First-principles data

Within r2SCAN, ordered Sc0.5Al0.5N [P2/m] is found to have an a-axis lattice constant of 5.261 angstrom, a unit cell dimension b of 3.033 angstrom, a unit cell dimension c of 7.435 angstrom, a calculated density of 4.198 g cm⁻³, a mean NN distance of 2.098 angstrom and a β angle of the conventional unit cell of 90.42 deg.